Calculated properties

monoclinic hafnium dioxide, C_{O}-Ta_{Hf} associate, charge 0, spin 1/2, on the O site with 4 Hf at a mean 2.20 Å, about C1 symmetry, nucleus: Hf with 6 O at 2.03 to 2.29 Å and 1 C at 2.25 Å, 2.25 Å from the atom with the most spin; HSE06 (remark: this charge is never the stable one); integrated spin magnetization in the atom's Voronoi volume 0.023 electrons; s-projected spin magnetization within the atom's PAW sphere 0.001 electrons; integrated p spin density inside the atomic PAW sphere 0.002 electrons; d-orbital spin population in the atom's PAW sphere 0.014 electrons
Ti at the coincidence interface of Mo(110) with Ti(0001), one solute atom per 1.05 nm², with Ti strained 1.4% and -0.6% to fit a 15:14 surface-cell match at 0.4° rotation; r²SCAN (remark: this method missed its lab check; an idealized interface, with no sites tried inside the Ti; the partner has distorted; a lower, rearranged form isn't counted; the host has moments that may be an artifact); Δ(2γ_int) per solute atom in the Rice-Wang model, solute on the Ti fracture surface (negative = embrittling) 1.36 eV; solute-induced change in work of separation, with the solute on the Ti side after fracture 0.21 J/m²
B4 zinc monoxide, Ag_{Zn}-Li_{i} associate, charge +1, Cs symmetry, local vibrational mode: the 3rd highest of 5, in a phonon gap; r²SCAN; kinetic energy distribution (KED) fraction for the Li atom in the defect 0.45; proportion of the vibrational mode's kinetic energy carried by an O neighbour 1.84 Å away from the Li of the defect (greater share of 2 such neighbours) 0.12; fractional contribution to the mode's kinetic energy from the smaller contributor of 2 oxygen atoms 1.84 Å from the defect's lithium 0.11; normalized kinetic energy distribution (KED) weight in the mode for a neighboring O atom 1.96 Å away from the defect's Li 0.07; squared amplitude of the normalized mass-weighted eigenvector on a Zn atom 2.58 Å from the defect Li 0.03; squared amplitude of the normalized mass-weighted eigenvector on a Zn atom 2.46 Å from the defect Li 0.02
gaseous Sn(O2CH)2, name: bis(formato)tin; CCSD(T)//ωB97X-D3(BJ) (remark: not checked against measurements); IE_v 9.83 eV; adiabatic IE 9.33 eV; EA_ad (rearranged anion structure) 0.96 eV; VDE of the rearranged anion 1.96 eV
hydroxylated α-Al2O3(0001) (15.3 bridging OH nm⁻²), reaction O-H* + InEt3 → O-InEt2* + C2H6 (first ligand exchange), slab area 1.37 nm² per cell; rev-vdW-DF2//r2SCAN+rVV10 (remark: not checked against measurements); adsorption energy E_ads of the reactant (negative = exothermic) -1.21 eV; final-state energy with the by-product desorbed, referenced to the isolated reactants -1.65 eV; ΔE (separated reactants → adsorbed products, before desorption) -1.92 eV; desorption energy of the gas-phase product 0.27 eV
rhombohedral lanthanum aluminum oxide, point defect W_{La}, optimal growth conditions for doping, W at 0 eV and La at -4.83 eV on a chemical-potential scale where the pure elements are 0; r2SCAN with HSE06 band edges (remark: the defect may not keep this charge in a larger cell; not checked against measurements); ΔE_f(q = -3) with the Fermi energy at the VBM 20.09 eV
hexagonal zirconium boride in P6/mmm, No. 191, migration of the gold interstitial; RPBE on r2SCAN geometries (remark: not checked against measurements; a lower path may be missing); barrier to migration parallel to the (001) plane 4.64 eV; upper bound on the migration barrier for three-dimensional diffusion 4.95 eV; interstitial migration energy E_m along a path that never takes a substitutional site 0.38 eV
gas-phase dissociative ionization e⁻ + PtMe3(NH2) → PtMe3 + NH2⁺ + 2 e⁻; ωB97M-V//ωB97X-D3(BJ) (remark: not checked against measurements); thermochemical threshold E_th(0 K) 13.64 eV
In-Ga-Zn oxide (amorphous, 1:2:1 metal atomic ratio), Ga atom (bonded to 4 O; 3.82 Å from the defect) at interstitial H (charge -1; as a hydroxyl; nearest metals In at 2.7 Å, In at 2.9 Å, Ga at 3.1 Å, Ga at 3.2 Å and In at 3.2 Å); LAK on r2SCAN geometries (remark: such values missed their lab check; a learned potential made the glass; metals trap two of the electrons, and in HSE06 such forms are almost never as stable as charge +1; includes a lasting rearrangement of the glass); ⁷¹Ga C_Q 18.2 MHz
zincblende boron nitride, point defect Cr_{B}, total spin moment of 4 μB in the -1 charge state and 5 μB in the -2 charge state; r²SCAN (remark: such values missed their lab check); 0 K emission peak width (FWHM) for capture of a VBM hole by the -2 charge state 0.52 eV
hexagonal tantalum diboride in P6/mmm, No. 191, bound C–vacancy pair, with the vacancy on the Ta site,, 3 B adjacent to C, host B shifted off the ideal sites, including the cost of creating the vacancy, reference states: diamond for C, pure Ta for the removed atom; r²SCAN (remark: not checked against measurements; the real crystal is probably full of vacancies, unlike this ideal one); energy of solution ΔE_sol (ZPE not included) 4.73 eV
clean Al(111) single-crystal surface, ordered monolayer of the carboxylic acid C19H38O2 (R-COOH → RCOO* + ½ H2, R = octadecyl), 4.15 × 10¹⁴ molecules/cm², 2 per cell; rev-vdW-DF2 (remark: this kind of calculation missed its lab check); film thickness from the topmost atom of the uncoated substrate to the topmost atom of the monolayer, ignoring hydrogen 19.3 Å